We ran r2SCAN on interstitial F next to interstitial H in monoclinic HfO2 (space group P21/c) (net spin 1 μB at charge -1 and 0 μB at charge -2, in a metastable form at charge -2) (remark: one charge is never the lowest (negative U); the pair isn't bound at some charges; one charge would lose its carrier to a band; such barriers missed their lab check, and real ones can be far lower) and found that its classical activation energy for electron capture at charge -1, from the CC diagram is 0.32 eV. We ran r2SCAN on S-for-Ru substitution at the Σ5 (310)[001] symmetric tilt grain boundary in RuAl of CsCl type (one segregated atom for every 0.84 nm² of boundary) (remark: not checked against measurements) and found that its solute binding energy at the most stable site relative to a substitutional site in bulk RuAl, negative if bound is -2.53 eV. We ran PBEsol ΔSCF on r2SCAN+rVV10 geometries on an F atom (bonded to S; one of 2 alike) of intact adsorbed SF4 on adsorbate-free Ru(0001) (coverage 0.99 × 10¹⁴ cm⁻²) (remark: its lab check passed, but had no case like this; at best metastable, as a reacted form is lower) and found that its F 1s binding energy (referenced to the Fermi level, calibrated to one measured line) is 684.46 eV. We ran PBEsol on Hf<sub>0.5</sub>Zr<sub>0.5</sub>O<sub>2</sub> (polar orthorhombic, No. 29) doped with La on 3.12% of cation sites and F on 1.56% of anion sites (fully relaxed, single Zr<sub>16</sub>Hf<sub>15</sub>LaO<sub>63</sub>F SQS) and found that its tr(ε^S)/3 (static, relative) is 24.7, its static dielectric constant along the long a axis at fixed strain is 21.5, its low-frequency dielectric constant along [010], clamped cell is 27.1 and its ε<sub>33</sub>^S (static, polar axis c) is 25.5. We ran r2SCAN + Landauer transport on the bcc Mo(110)/H/bcc Mo(110) junction with 7.1 H atoms per nm² (written bottom/top, parallel close-packed rows) (remark: this method missed its lab check on sharp joins of pure metals; an idealized interface) and found that its AR is 0.247 fΩ m², its R̄ is 22.2 % and its specific Landauer conductance (per unit area) is 0.9006 ×10¹⁵ S/m². We ran r2SCAN+rVV10 on O at the coincidence interface of Cu(111) with two sheets of graphene (most stable site, one solute atom per 0.66 nm², matched at 12:13 surface cells, rotated by 16.1°, graphene strained by -1.5% and -1.5%) (remark: an idealized interface, with no sites tried inside the graphene) and found that its shortest O-Cu distance from the solute is 1.85 Å, its shortest O-C distance from the solute is 2.47 Å, its Bader partial charge of the O impurity atom is -1.04 e and its Voronoi cell volume of the O solute is 11.7 Å3. We ran detailed balance with unit sticking on RPBE//rev-vdW-DF2 on Si<sub>3</sub>H<sub>8</sub>* on ScSi(010) (Sc/Si termination, cell with c < a < b) (remark: the same calculation in rev-vdW-DF2 missed its lab check on binding energies; some starts fell apart, so it may be short-lived) and found that its log10 k<sub>des</sub> (s⁻¹) at 200 °C is 9.2, its log10 k<sub>des</sub> (s⁻¹) at 300 °C is 11.1 and its log10 k<sub>des</sub> (s⁻¹) at 400 °C is 12.4. We ran r2SCAN-D4//ωB97X-D3(BJ) on the ionizing electron–IrH(PF<sub>3</sub>)<sub>3</sub> collision in the gas phase that yields the IrH(PF<sub>3</sub>)<sub>2</sub> cation, a neutral PF<sub>3</sub> fragment and 2 free electrons (remark: not checked against measurements) and found that its 0 K thermochemical limit for the reaction is 10.31 eV. We ran B2GP-PLYP-D3(BJ)//ωB97X-D3(BJ) on the Se + Br dissociation channel of the isolated SeBr molecule (remark: not checked against measurements) and found that its bond strength (BDE, 0 K) is 2.25 eV. We ran r2SCAN+rVV10 on the band of the wag of GeH2 bonded to two Ge (mixed with the twist of GeH2 bonded to two Ge; 2 modes per cell) at the reacting site before the step H* + H* → H2(g) (with both atoms from the first of two neighbouring top atoms that aren't dimerised (GeH-H and GeH-H); each site atom also has an outer H) on H-passivated Ge(001)-2×1 (slab model with a cell area of 2.6 nm²) and found that its mean harmonic wavenumber weighted by IR intensity is 584 cm^-1 and its vibrational wavenumber in the harmonic approximation with hydrogen exchanged for deuterium is 419 cm^-1. We ran r2SCAN on HSE06 geometries on the oxygen self-interstitial (O<sub>i</sub>) in InGaZnO<sub>4</sub> (space group P2/m, monoclinic) (Ga and Zn ordered in rows, charge +1, spin 1/2, about Cs symmetry, nucleus: O with 1 O at 1.31 Å, 1 Ga at 2.04 Å and 1 In at 2.31 Å, part of the defect and with the most spin) (remark: the state is in doubt; the sign means little, as η is near 1) and found that its ¹⁷O quadrupolar coupling constant C<sub>Q</sub> is -13.3 MHz. When a W atom (in F5W; bonded to 5 F, and to 2 O of the surface) of reacted WF6 (split into F5W (on O and Zr) and F (on Zr)) on bare, unpassivated (-111) surface of the monoclinic polymorph of ZrO<sub>2</sub> (coverage 0.75 × 10¹⁴ cm⁻²) is calculated with r2SCAN on r2SCAN+rVV10 geometries (remark: other products may be lower), the Bader effective charge of tungsten in the ground state is 3.27 e. We ran PBEsol on CaCo<sub>2</sub>Si<sub>2</sub> (space group I4/mmm, tetragonal) (remark: not checked against measurements) and found that its ballistic-limit conductance per cross-sectional area, current crossing the (001) plane is 0.580 ×10¹⁵ S/m², its ballistic-limit conductance per cross-sectional area, current crossing the (100) plane is 0.465 ×10¹⁵ S/m², its ballistic-limit conductance per cross-sectional area, current crossing the (110) plane is 0.458 ×10¹⁵ S/m², its ballistic-limit conductance per cross-sectional area, current crossing the (101) plane is 0.487 ×10¹⁵ S/m², its ballistic-limit conductance per cross-sectional area, current crossing the (111) plane is 0.466 ×10¹⁵ S/m² and its mean ballistic G/A, averaged over all planes is 0.504 ×10¹⁵ S/m². When the reaction cyclo[CH(SiH)CHCHCHCH]* → cyclo[CH(Si)CHCHCHCH]* + H* on Si-terminated ZrSi2(021) (axes c < a < b) is calculated with harmonic transition-state theory on RPBE//rev-vdW-DF2 (remark: the barrier may be too low, as DFT didn't follow the whole path), the lg(k<sub>fwd</sub>/s⁻¹) at 200 °C is 13.0, the lg(k<sub>fwd</sub>/s⁻¹) at 300 °C is 13.1, the lg(k<sub>fwd</sub>/s⁻¹) at 400 °C is 13.1 and the log10 of the site-normalized backward rate constant in s⁻¹ at unit coverages, 300 °C is 4.6. When aqueous Si–N bond cleavage in Si(OH)<sub>3</sub>-NHSiH<sub>3</sub> (Si3N4 cluster model) by H2O with the assistance of HF (with 3 extra explicit water molecules and 1 M etchant, via an associative route) is calculated with PBE0-D3(BJ)/SMD//B3LYP-D4 (remark: this method missed its lab check; in ωB97M-V/SMD it lies below a neighboring minimum, so is no barrier from that side), the free energy of the second transition state (Si–N bond breaking and hydrogen transfer) with respect to the isolated reactants at 25 °C is 34.5 kJ/mol. We ran RPBE//rev-vdW-DF2 on CHCHC(O)CHCC* → CCHC(O)CHCC* + H* on Rh(211) and found that its E<sub>TS</sub> − E<sub>IS</sub>, with the adsorbed reactant as initial state is 0.71 eV. We ran HSE06 + transition-state theory with r2SCAN prefactors on oxygen vacancy in amorphous mixed In–Ga oxide, metal ratio In:Ga = 2:1 (S7 (180-atom structural model)) (remark: a learned potential made the glass; not checked against measurements; corrected for the glass's own relaxation) and found that its diffusion activation energy of the defect (charge state +2, 100–400 °C) is 1.36 eV and its log₁₀(D₀ / cm² s⁻¹) for charge state +2, 100–400 °C is -0.7. We ran CCSD(T)//ωB97X-D3(BJ) on the RhF⁺ + Cl + 2e⁻ channel in electron ionization of gaseous RhFCl (remark: not checked against measurements) and found that its 0 K thermochemical limit for the reaction is 12.68 eV. When the gas-phase reaction MnCl(CO)5 → Mn(CO)5 + Cl is calculated with PBE0-D3(BJ), the r(Mn-Cl), leaving ligand, reactant geometry is 2.352 Å, the total Wiberg-Mayer bond order to the leaving ligand is 0.40, the compliance-based force constant of the bond that breaks is 160 N/m, the Bader charge of the leaving ligand in the reactant is -0.58 e and the vertical electronic dissociation energy (unrelaxed fragments) is 313 kJ/mol. We ran HSE06 on r2SCAN geometries on an H atom (neighbours Zn at 1.68 Å (which has 3 O), Ga at 1.77 Å (3 O); nearest O at 2.54 and 2.74 Å) at an O vacancy holding one H (charge 0; as H on metal; the missing O was bonded to 1 Ga and 3 Zn; nearest metals Ga at 1.6 Å, Zn at 2.0 Å, Zn at 2.1 Å, Zn at 2.8 Å and Ga at 3.2 Å) in amorphous Ga-Zn oxide (Ga:Zn = 1:5) (remark: not checked against measurements; a learned potential made the glass; this form is never the stable one in HSE06) and found that its Fermi contact term of the ¹H hyperfine interaction is 205 MHz, its smallest-magnitude principal value of the ¹H hyperfine tensor is 199 MHz, its intermediate-magnitude principal value of the ¹H hyperfine tensor is 201 MHz and its A<sub>max</sub>(¹H) (hyperfine principal value of largest magnitude) is 216 MHz. We ran rev-vdW-DF2//r2SCAN+rVV10 on the reaction O-H* + MoO2Cl2 → O-MoO2Cl* + HCl at a full inhibitor layer of dichlorodimethylsilane (bound by SiMe2Cl2 + H* → SiC2H6Cl* + HCl; 2.8 per nm²), less one molecule per cell, on amorphous SiO<sub>2</sub> film surface with an areal OH density of 4.1/nm² (1.45 nm² periodic slab model) (remark: not checked against measurements; one patch of a glass that a learned potential made; the slab has a lower form) and found that its energy of the transition state with respect to the separated reactants is 0.37 eV, its activation energy E<sub>a</sub> referenced to the adsorbed state is 0.88 eV, its reaction energy to the adsorbed products, relative to the separated reactants is -0.09 eV and its reaction energy from the separated reactants to the separated products is 0.07 eV. We ran r2SCAN on an O atom (bonded to 2 In, 1 Ga and 1 Zn; 2.56 Å from the defect) at an O vacancy holding one H (charge +1; as H on metal; the missing O was bonded to 2 In and 2 Zn; nearest metals Zn at 1.8 Å, Zn at 2.0 Å, In at 2.3 Å, In at 2.6 Å and Ga at 3.4 Å) in amorphous phase of In-Ga-Zn-O with 2:1:1 cation stoichiometry (remark: such values missed their lab check; a learned potential made the glass; the sign means little, as η is near 1) and found that its ¹⁷O quadrupolar coupling constant C_Q is 1.52 MHz and its electric field gradient asymmetry parameter is 0.98. When w-Al<sub>0.67</sub>Sc<sub>0.33</sub>N:La with La at 8.33% of cation sites (stress-free, Al<sub>28</sub>Sc<sub>16</sub>La<sub>4</sub>N<sub>48</sub> SQS supercell, one configuration, monodomain) is calculated with r2SCAN (remark: the same calculation in r2SCAN+rVV10 missed its lab check), the piezoelectric modulus d<sub>33</sub> is 19.1 pm/V, the piezoelectric modulus d<sub>31</sub> is -7.4 pm/V, the piezoelectric modulus d<sub>15</sub> is -5.0 pm/V and the clamped-film piezoelectric coefficient d33,f along c is 10.92 pm/V. We ran PBEsol at r2SCAN's lattice on the vacancy–hydrogen complex (V<sub>O</sub>–H<sub>i</sub>) in rutile (TiO<sub>2</sub>) (charge +1, C2v symmetry, local vibrational mode: the 2nd highest of 2) (remark: the perfect host has unstable modes in r2SCAN; the H fills the vacancy) and found that its harmonic vibrational frequency (78-site supercell, single k-point) is 925 cm^-1.